B1 PbTe | GW (G0W0 from LDA) | computed band gap 1.1 eV; vs observed: band gap = 0.29 eV (NaCl type, at L)
Ga4AlP4As [Imm2, No. 44], (001) plane strained biaxially by +1.6%, remaining dimensions unchanged | DFT-r2SCAN | computed band gap 1.7 eV